Computed values

Task: estimate the r²SCAN result for Ge substituting for Ga in D03 Fe3Ga (Fm-3m) (1 in 8).
Answer: density of states within about 0.4 eV of the Fermi level 0.752 states/eV per atom, spin polarisation near the Fermi level -55.03 %, net spin moment of the cell 60.64 μB and largest spin moment on one atom 2.693 μB

Task: estimate the BLYP result for the (11-20) surface of PdAuSnBi (P3m1) (4.3 Å film).
Answer: work function 3.54 eV

Q: What does PBEsol give for the (111) surface plane of SnZr3 (#221) (t_film = 10.2 Å)?
A: The surface energy is 1.50 J/m2.

Q: What does r²SCAN give for Hf substituting for Gd in Ga4NiGd (#11) (on 1 of 4 sublattice sites)?
A: The density of states within about 0.4 eV of the Fermi level is 0.296 states/eV per atom, the spin polarisation near the Fermi level is -1.36 %, the net spin moment of the cell is 21.26 μB and the largest spin moment on one atom is 7.090 μB.